crystal & space group & case & theory & remark & electron affinity [eV] & observed \\
\hline
rutile-type SiO2 & - & (100) facet, t_film = 10.5 Å & RPBE+D3 & - & 3.81 & SiO2 (amorphous): electron affinity 0.9 eV (300 K, approximate) \\
ordered In0.5Ga0.5Se0.5Te0.5 & - & atomically thin sheet & DFT-PBEsol & doubtful & 4.49 & - \\
Hg2ZnS2Se & P3m1 & (11-20) surface, 6.2 Å film & DFT-PBE & - & 4.53 & - \\
hexagonal diamond Si & - & (11-20) facet, H-terminated 15.3 Å slab & DFT-r2SCAN & - & 3.53 & - \\
MoWS2Te2 & - & sheet & DFT-PBE & doubtful & 4.69 & - \\
cubic LaH3 & Fm-3m & (110) facet, t_film = 5.9 Å & DFT (LDA) & - & 1.98 & - \\
InGaSSe & P3m1 & sheet, 2 layers & DFT (LDA) & doubtful & 4.57 & - \\
rhombohedral Sc2CSe & R3m & (11-20) facet, t_film = 7.6 Å & DFT-r2SCAN & - & 2.74 & - \\
orthorhombic ordered GeS0.25Se0.75 & Pmc21 & atomically thin sheet, 2-layer-thick film & HSE06@PBE & doubtful & 3.29 & - \\
rhombohedral ordered Na0.5K0.5Cl & R-3m & (11-20) facet, t_film = 10.6 Å & HSE06@PBE & - & 1.42 & - \\
Sn2S3Se & - & sheet & DFT-HSE06 & - & 5.01 & - \\
Ag2CO3 & P21/m & (001) surface, 10.0 Å film & LAK & - & 4.89 & - \\
Al2GaP2As & P3m1 & (11-20) surface, 5.9 Å film & DFT-PBEsol & - & 5.14 & - \\
tetragonal ordered Sn0.5Si0.5O2 & P-421m & (100) facet, t_film = 6.8 Å & DFT-PBE & - & 5.69 & - \\
monoclinic ordered Ge0.5Si0.5P & Cm & atomically thin sheet, 1 layer thick & PBE+D3(BJ) & - & 3.99 & - \\
hexagonal InS & P63/mmc & atomically thin sheet, 4-layer-thick film & r2SCAN+D3(BJ) & - & 4.64 & - \\